Compound & Symmetry & Case & Functional & Result \\
\hline
Ti2FeO5 & Cmcm & N_O (next to 1 Fe and 3 Ti), 1/30 substitution & r2SCAN & length of lattice vector a 3.762 Å; lattice parameter b 9.703 Å; c-axis lattice parameter 10.04 Å; average nearest-neighbor distance at the 4-coordinate dopant site 1.998 Å; relative change in mean atomic volume -0.100 % \\
orthorhombic SnCd2O4 & - & Zn_Sn, 1/4 substitution & r2SCAN & length of lattice vector a 5.574 Å; lattice parameter b 9.850 Å; c-axis lattice parameter 3.185 Å; average nearest-neighbor distance at the 6-coordinate dopant site 2.064 Å; relative change in mean atomic volume -1.534 % \\
Sb2NiCS2 & Cm & - & PBEsol & length of lattice vector a 6.075 Å; lattice parameter b 3.488 Å; c-axis lattice parameter 10.22 Å; density ρ 5.801 g/cc; avg. NN distance rNN 2.278 Å; average distance between Ni and its 4 nearest neighbours 2.157 Å \\
WCrN2 & Cm & - & PBEsol & length of lattice vector a 4.910 Å; lattice parameter b 2.875 Å; c-axis lattice parameter 5.507 Å \\
AgPd7 & Fm-3m & - & r2SCAN & length of lattice vector a 7.871 Å \\
InGa3Al2P6 & Pmm2 & - & r2SCAN & length of lattice vector a 3.906 Å; lattice parameter b 3.909 Å; c-axis lattice parameter 16.63 Å \\
Pt3Li4Si & R32 & Al_Si, 1/4 substitution & r2SCAN & length of lattice vector a 6.936 Å; c-axis lattice parameter 16.36 Å; average nearest-neighbor distance at the 10-coordinate dopant site 2.597 Å; relative change in mean atomic volume 0.635 % \\
TiAl3-type InPd3 & I4/mmm & Sb_Pd (site 2 of 2), 16.7% Sb-doped & r2SCAN & length of lattice vector a 3.904 Å; c-axis lattice parameter 8.981 Å; average nearest-neighbor distance at the 12-coordinate dopant site 2.921 Å; relative change in mean atomic volume 7.018 % \\
D019 Co3W & - & Sr_W, 1/6 substitution & PBEsol & length of lattice vector a 5.097 Å; c-axis lattice parameter 4.093 Å; average nearest-neighbor distance at the 12-coordinate dopant site 2.641 Å; relative change in mean atomic volume 3.262 % \\
famatinite Cu3SbS4 & I-42m & Na substituting for Cu (site 1 of 2), 1 in 12 & r2SCAN & length of lattice vector a 5.448 Å; c-axis lattice parameter 10.71 Å; average nearest-neighbor distance at the 4-coordinate dopant site 2.587 Å; relative change in mean atomic volume 2.664 % \\
GaCo8 & I4/mmm & Zn_Co (next to 11 Co and 1 Ga), 6.25% Zn-doped & PBEsol & length of lattice vector a 7.469 Å; c-axis lattice parameter 3.476 Å; average nearest-neighbor distance at the 12-coordinate dopant site 2.495 Å; relative change in mean atomic volume 1.096 % \\
Ga4Ca3Si2 & C2/m & - & r2SCAN & length of lattice vector a 11.39 Å; lattice parameter b 4.154 Å; c-axis lattice parameter 8.413 Å; density ρ 3.831 g/cc; avg. NN distance rNN 2.657 Å; conventional unit-cell parameter β 97.48 ° \\